Computed values

compound; system; method; remark; result
reaction Ru(chd)* → Ru* + chd* on Ru(10-15); chd: 1,3-cyclohexadiene; rev-vdW-DF2; this method puts whole depositions too far uphill; reaction energy (each species adsorbed separately) 0.02 eV
CH3CHCH* → CH3CCH* + H* on the Al-terminated Al3Ti(110) surface; -; optB88-vdW//rev-vdW-DF2; not checked against measurements; reaction energy (each species adsorbed separately) 0.01 eV
elementary step CCN* → C2* + N* on the Ni-terminated (100) surface of δ-Ni2Si (axes b < a < c); -; optB88-vdW//rev-vdW-DF2; not checked against measurements; reaction energy (each species adsorbed separately) 0.22 eV
clean TiN(100) surface; "reaction W(CO)6 → W(CO)5* + CO* at a full inhibitor layer of butanethiol (bound by BuSH → C4H9S* + ½ H2; 5.6 per nm²), less one molecule per cell,, 1.78 nm² cell"; optB88-vdW//r2SCAN+rVV10; "not checked against measurements; other bonds change too; the reference layer relaxed to a lower form"; reaction energy (from the separated reactants to the adsorbed products) 1.00 eV
amorphous HfO2 film surface with an areal OH density of 6.7/nm²; "reaction [C4H9S]* + Hf(OtBu)4 → OtBu* + [C4H9S]Hf(OtBu)3 (Hf(OtBu)4 = tetrakis(tert-butoxo)hafnium) at a full inhibitor layer of butanethiol (bound by BuSH + OH* → C4H9S* + H2O; 3.3 per nm²), less one molecule per cell,, 1.19 nm² cell"; r2SCAN+rVV10; "not checked against measurements; one patch of a glass that a learned potential made"; reaction energy (from the separated reactants to the separated products) 1.24 eV
*HCHO → *HCO + *H over Co(0001); -; optB88-vdW//rev-vdW-DF2; not checked against measurements; reaction energy (each species adsorbed separately) -0.26 eV
the reaction TaH(Cp)* → TaH* + (Cp)* on Si-terminated TaSi2(10-12); -; optB88-vdW//rev-vdW-DF2; "this method puts whole depositions too far uphill; the surface itself rearranges"; reaction energy (each species adsorbed separately) 2.32 eV
Si(100)-(2×1):H with one H per dimer atom; "etch step (*Si)SiH3 → *SiH + SiH2(g) (SiH2 leaving; once the site has reacted with 2 H2), 1.18 nm² cell"; HSE06-D3(BJ)//r2SCAN+rVV10 with a CCSD(T) cluster correction; "r2SCAN+rVV10 missed its lab check on desorption; may include the relief of strain in an etched pit"; reaction energy (to the separated products) 2.63 eV
hydroxylated monoclinic ZrO2(-111), with 4.5 bridging OH per nm²; "reaction O-H* + HfCl4 → O-HfCl3* + HCl at a full inhibitor layer of butanal (bound by butanal + H* → C4H9O*; 3.0 per nm²), 1.33 nm² cell"; optB88-vdW//r2SCAN+rVV10; "not checked against measurements; other bonds change too"; reaction energy (from the separated reactants to the separated products) -1.98 eV
amorphous Si3N4 slab with NH2 and NH densities of 4.3 and 4.3 nm⁻² bearing the N-MoF5* species left when MoF6 reacts with N-H* and gives off HF; reaction MoF5* + H2 → MoHF4* + HF, 1.16 nm² cell; HSE06-D3(BJ)//r2SCAN+rVV10 with a CCSD(T) cluster correction; "not checked against measurements; its edge-sharing tetrahedra may be unusually reactive; one patch of a glass that a learned potential made; the precursor's own reaction is doubtful; the slab has a lower form"; "reaction energy (from the separated reactants to the adsorbed products) 0.44 eV; reaction energy (from the separated reactants to the separated products) 1.05 eV; desorption energy of the gaseous product 0.62 eV"
AlHF(a) → AlF(a) + H(a) on RhAl(110)-Al/Rh; -; rev-vdW-DF2; "this method puts whole depositions too far uphill; a bond is so stretched that an adsorbate may be little more than its pieces"; reaction energy (each species adsorbed separately) -0.15 eV
*H2O → *OH + *H over Mo(321); -; optB88-vdW//rev-vdW-DF2; not checked against measurements; reaction energy (each species adsorbed separately) -1.76 eV